Calculated properties

C6H8CdN10S2 in P21/c by r2SCAN+rVV10 -> electron density-of-states effective mass 4.2 m_e, effective density of states in the conduction band at 300 K 2.2e+20 cm^-3, energy of the next conduction band above the lowest one 0.00 eV, hole effective mass m_h* 5.5 m_e, DOS effective mass m*_DOS (holes) 6.5 m_e, 300 K effective density of valence-band states N_V 4.2e+20 cm^-3
AcInF6 in Fm-3m by r2SCAN -> electron density-of-states effective mass 0.62 m_e, effective density of states in the conduction band at 300 K 1.2e+19 cm^-3, energy of the next conduction band above the lowest one 3.06 eV, hole effective mass m_h* 1.5 m_e, DOS effective mass m*_DOS (holes) 11 m_e, 300 K effective density of valence-band states N_V 9.7e+20 cm^-3
PaIn2PbBr8 in P2/m by r2SCAN+rVV10 -> electron density-of-states effective mass 6.0 m_e, effective density of states in the conduction band at 300 K 3.7e+20 cm^-3, energy separation to the next conduction band of the same spin 0.00 eV, energy of the opposite-spin conduction band minimum above the CBM 0.32 eV, DOS effective mass m*_DOS (holes) 18 m_e, 300 K effective density of valence-band states N_V 1.9e+21 cm^-3
RbGaCl3 in P21/c by r2SCAN+rVV10 -> electron density-of-states effective mass 6.2 m_e, effective density of states in the conduction band at 300 K 3.9e+20 cm^-3, energy of the next conduction band above the lowest one 0.00 eV, hole effective mass m_h* 10 m_e, DOS effective mass m*_DOS (holes) 8.3 m_e, 300 K effective density of valence-band states N_V 6e+20 cm^-3
YVO4 in I41/amd by r2SCAN -> electron density-of-states effective mass 1.2 m_e, effective density of states in the conduction band at 300 K 3.4e+19 cm^-3, energy of the next conduction band above the lowest one 0.62 eV, hole effective mass m_h* 4.1 m_e, DOS effective mass m*_DOS (holes) 6.0 m_e, 300 K effective density of valence-band states N_V 3.7e+20 cm^-3
Np2SrCsO7 in P4/mmm by r2SCAN -> electron density-of-states effective mass 4.7 m_e, effective density of states in the conduction band at 300 K 2.6e+20 cm^-3, energy separation to the next conduction band of the same spin 0.00 eV, energy of the opposite-spin conduction band minimum above the CBM 0.22 eV, hole effective mass m_h* 3.1 m_e, DOS effective mass m*_DOS (holes) 3.4 m_e
NaAsO3NH3 in P63 by r2SCAN -> electron density-of-states effective mass 0.49 m_e, effective density of states in the conduction band at 300 K 8.7e+18 cm^-3, energy of the next conduction band above the lowest one 1.66 eV, hole effective mass m_h* 22 m_e, DOS effective mass m*_DOS (holes) 29 m_e, 300 K effective density of valence-band states N_V 4e+21 cm^-3
Co2NbScSb2 in Pmn21 by r2SCAN -> electron density-of-states effective mass 2.7 m_e, effective density of states in the conduction band at 300 K 1.1e+20 cm^-3, energy of the next conduction band above the lowest one 0.00 eV, hole effective mass m_h* 1.2 m_e, DOS effective mass m*_DOS (holes) 2.3 m_e, 300 K effective density of valence-band states N_V 8.9e+19 cm^-3
CoAsP in P21/c by r2SCAN -> electron density-of-states effective mass 2.5 m_e, effective density of states in the conduction band at 300 K 1e+20 cm^-3, energy of the next conduction band above the lowest one 0.00 eV, hole effective mass m_h* 0.61 m_e, DOS effective mass m*_DOS (holes) 1.1 m_e, 300 K effective density of valence-band states N_V 2.8e+19 cm^-3
K4(CO3)2·3H2O in C2/c by r2SCAN+rVV10 -> electron density-of-states effective mass 0.65 m_e, effective density of states in the conduction band at 300 K 1.3e+19 cm^-3, energy of the next conduction band above the lowest one 1.01 eV, hole effective mass m_h* 12 m_e, DOS effective mass m*_DOS (holes) 7.8 m_e, 300 K effective density of valence-band states N_V 5.5e+20 cm^-3
Cs2NaPO4 in P21/m by r2SCAN -> electron density-of-states effective mass 0.42 m_e, effective density of states in the conduction band at 300 K 6.7e+18 cm^-3, energy of the next conduction band above the lowest one 0.43 eV, hole effective mass m_h* 9.0 m_e, DOS effective mass m*_DOS (holes) 15 m_e, 300 K effective density of valence-band states N_V 1.5e+21 cm^-3
USnBr6 in P-1 by r2SCAN+rVV10 -> electron density-of-states effective mass 15 m_e, effective density of states in the conduction band at 300 K 1.5e+21 cm^-3, energy separation to the next conduction band of the same spin 0.00 eV, DOS effective mass m*_DOS (holes) 12 m_e, 300 K effective density of valence-band states N_V 1e+21 cm^-3, splitting between the top valence band and the next same-spin band 0.02 eV
ordered W0.5Mo0.5Se1.5S0.5 in P3m1 by r2SCAN+rVV10 -> electron density-of-states effective mass 0.95 m_e, effective density of states in the conduction band at 300 K 2.3e+19 cm^-3, energy of the next conduction band above the lowest one 0.59 eV, hole effective mass m_h* 1.0 m_e, DOS effective mass m*_DOS (holes) 0.89 m_e, 300 K effective density of valence-band states N_V 2.1e+19 cm^-3
KRbGeSeS2 in C2/m by r2SCAN+rVV10 -> electron density-of-states effective mass 1.1 m_e, effective density of states in the conduction band at 300 K 3e+19 cm^-3, energy of the next conduction band above the lowest one 0.80 eV, hole effective mass m_h* 2.0 m_e, DOS effective mass m*_DOS (holes) 2.4 m_e, 300 K effective density of valence-band states N_V 9.2e+19 cm^-3
VSn2CsBr8 in P-1 by r2SCAN+U+rVV10 -> electron density-of-states effective mass 2.6 m_e, effective density of states in the conduction band at 300 K 1.1e+20 cm^-3, energy separation to the next conduction band of the same spin 1.14 eV, energy of the opposite-spin conduction band minimum above the CBM 1.28 eV, hole effective mass m_h* 2.1 m_e, DOS effective mass m*_DOS (holes) 2.3 m_e
MnCaGe in P4/nmm by r2SCAN -> electron density-of-states effective mass 0.77 m_e, effective density of states in the conduction band at 300 K 1.7e+19 cm^-3, energy separation to the next conduction band of the same spin 0.00 eV, hole effective mass m_h* 0.40 m_e, DOS effective mass m*_DOS (holes) 1.4 m_e, 300 K effective density of valence-band states N_V 4e+19 cm^-3
Cr3NdCs3O12 in C2/c by r2SCAN -> electron density-of-states effective mass 21 m_e, effective density of states in the conduction band at 300 K 2.4e+21 cm^-3, energy of the next conduction band above the lowest one 0.00 eV, DOS effective mass m*_DOS (holes) 15 m_e, 300 K effective density of valence-band states N_V 1.4e+21 cm^-3, energy separation between the two highest valence bands 0.00 eV
InHgAgF6 in P42nm by r2SCAN -> electron density-of-states effective mass 0.46 m_e, effective density of states in the conduction band at 300 K 7.9e+18 cm^-3, energy of the next conduction band above the lowest one 1.32 eV, hole effective mass m_h* 5.0 m_e, DOS effective mass m*_DOS (holes) 20 m_e, 300 K effective density of valence-band states N_V 2.3e+21 cm^-3
K2BePo2 in Ibam by r2SCAN+rVV10 -> electron density-of-states effective mass 0.18 m_e, effective density of states in the conduction band at 300 K 1.9e+18 cm^-3, energy of the next conduction band above the lowest one 0.87 eV, hole effective mass m_h* 2.1 m_e, DOS effective mass m*_DOS (holes) 4.9 m_e, 300 K effective density of valence-band states N_V 2.8e+20 cm^-3
CdCuNaSe2 in P2/c by r2SCAN -> electron density-of-states effective mass 0.34 m_e, effective density of states in the conduction band at 300 K 5.1e+18 cm^-3, energy of the next conduction band above the lowest one 0.16 eV, hole effective mass m_h* 0.88 m_e, DOS effective mass m*_DOS (holes) 1.2 m_e, 300 K effective density of valence-band states N_V 3.4e+19 cm^-3
C13H10N2O3 in P-1 by r2SCAN+rVV10 -> electron density-of-states effective mass 3.1 m_e, effective density of states in the conduction band at 300 K 1.4e+20 cm^-3, energy of the next conduction band above the lowest one 0.14 eV, hole effective mass m_h* 10 m_e, DOS effective mass m*_DOS (holes) 7.2 m_e, 300 K effective density of valence-band states N_V 4.9e+20 cm^-3
ReK3Cl2F6 in C2/m by r2SCAN -> electron density-of-states effective mass 26 m_e, effective density of states in the conduction band at 300 K 3.3e+21 cm^-3, energy separation to the next conduction band of the same spin 4.33 eV, energy of the opposite-spin conduction band minimum above the CBM 0.83 eV, hole effective mass m_h* 31 m_e, DOS effective mass m*_DOS (holes) 14 m_e
C3H16N6O2S3 in C2/c by r2SCAN+rVV10 -> electron density-of-states effective mass 6.4 m_e, effective density of states in the conduction band at 300 K 4.1e+20 cm^-3, energy of the next conduction band above the lowest one 0.03 eV, hole effective mass m_h* 22 m_e, DOS effective mass m*_DOS (holes) 17 m_e, 300 K effective density of valence-band states N_V 1.7e+21 cm^-3
CsLi2OsBr8 in P-1 by r2SCAN+rVV10 -> electron density-of-states effective mass 8.4 m_e, effective density of states in the conduction band at 300 K 6.1e+20 cm^-3, energy separation to the next conduction band of the same spin 0.07 eV, hole effective mass m_h* 12 m_e, DOS effective mass m*_DOS (holes) 13 m_e, 300 K effective density of valence-band states N_V 1.2e+21 cm^-3
C6H6AgNO4 in P21/c by r2SCAN+rVV10 -> electron density-of-states effective mass 1.5 m_e, effective density of states in the conduction band at 300 K 4.8e+19 cm^-3, energy of the next conduction band above the lowest one 0.08 eV, hole effective mass m_h* 20 m_e, DOS effective mass m*_DOS (holes) 16 m_e, 300 K effective density of valence-band states N_V 1.6e+21 cm^-3
CdSn2F6·6H2O in P-1 by r2SCAN+rVV10 -> electron density-of-states effective mass 1.0 m_e, effective density of states in the conduction band at 300 K 2.7e+19 cm^-3, energy of the next conduction band above the lowest one 0.95 eV, hole effective mass m_h* 5.5 m_e, DOS effective mass m*_DOS (holes) 7.1 m_e, 300 K effective density of valence-band states N_V 4.7e+20 cm^-3
InCu2YO4 in P-3m1 by r2SCAN -> electron density-of-states effective mass 0.59 m_e, effective density of states in the conduction band at 300 K 1.1e+19 cm^-3, energy of the next conduction band above the lowest one 2.44 eV, hole effective mass m_h* 3.2 m_e, DOS effective mass m*_DOS (holes) 11 m_e, 300 K effective density of valence-band states N_V 8.9e+20 cm^-3
K3Rb3Se4S2 in P-62m by r2SCAN+rVV10 -> electron density-of-states effective mass 0.79 m_e, effective density of states in the conduction band at 300 K 1.8e+19 cm^-3, energy of the next conduction band above the lowest one 0.27 eV, hole effective mass m_h* 2.2 m_e, DOS effective mass m*_DOS (holes) 3.7 m_e, 300 K effective density of valence-band states N_V 1.8e+20 cm^-3
NaAgGa2S4 in I-4 by r2SCAN -> electron density-of-states effective mass 0.23 m_e, effective density of states in the conduction band at 300 K 2.8e+18 cm^-3, energy of the next conduction band above the lowest one 1.25 eV, hole effective mass m_h* 2.7 m_e, DOS effective mass m*_DOS (holes) 8.9 m_e, 300 K effective density of valence-band states N_V 6.6e+20 cm^-3
Na2RhH5 in Pnma by r2SCAN -> electron density-of-states effective mass 4.0 m_e, effective density of states in the conduction band at 300 K 2e+20 cm^-3, energy of the next conduction band above the lowest one 0.00 eV, hole effective mass m_h* 16 m_e, DOS effective mass m*_DOS (holes) 15 m_e, 300 K effective density of valence-band states N_V 1.5e+21 cm^-3
Nb4Ca2NaRbO13 in P4/mmm by r2SCAN -> electron density-of-states effective mass 0.95 m_e, effective density of states in the conduction band at 300 K 2.3e+19 cm^-3, energy of the next conduction band above the lowest one 0.02 eV, hole effective mass m_h* 3.5 m_e, DOS effective mass m*_DOS (holes) 8.9 m_e, 300 K effective density of valence-band states N_V 6.7e+20 cm^-3
RbNaCdSe2 in P3m1 by r2SCAN+rVV10 -> electron density-of-states effective mass 0.19 m_e, effective density of states in the conduction band at 300 K 2.1e+18 cm^-3, energy of the next conduction band above the lowest one 2.94 eV, hole effective mass m_h* 2.2 m_e, DOS effective mass m*_DOS (holes) 4.2 m_e, 300 K effective density of valence-band states N_V 2.1e+20 cm^-3